DFT results

NaSiB3 [Pnma, no. 62]
functional: DFT-r2SCAN
volume per atom: 11.9 Å^3/atom

Sc2Mn6S9 [P-31m, no. 162]
functional: DFT-r2SCAN
magnetization M: 0.00 μ_B/atom